Simulation summary

| Formula | Space group | Functional | Result |
|---|---|---|---|
| HfGeTe4 | Cmc21 | r2SCAN+rVV10 | LTC in the direction of easiest heat flow at 300 K from the phonon Boltzmann equation at the r2SCAN level 6.37 W/(m·K) |
| BSc4Se3 | No. 65 | r2SCAN with the coupling to phonons | r2SCAN electronic specific heat coefficient γ, including any spin-orbit correction 6.56 mJ/(mol K²) |
| IrCu2Al7 | P4/mnc | DFT-r2SCAN | magnetic moment per atom 0.00 Bohr magnetons per atom |
| N4Ta2Y(130) surface | No. 63 | DFT-r2SCAN | E_vac − EF 2.41 eV |
| Mn5PdS8 | No. 12 | DFT-r2SCAN | density ρ 4.05 g/cc; energy relative to competing phases 54 meV atom⁻¹; cohesive energy (E_coh) 3.96 eV per atom; D(EF) 0.32 per eV per atom |
| Cd4HgS5 | No. 160 | perturbation theory (r2SCAN) | ε_inf specified in the AMSET settings 6.2 |
| B6CdHfO18Sr6 | No. 148 | r2SCANh, of the electrons alone, at long wavelengths | birefringence magnitude 0.032; optical refractive index 1.740 |
| Cu2Te4Tl2Zr(001) surface | No. 12 | r2SCAN+rVV10 | E_vac − EF 3.48 eV |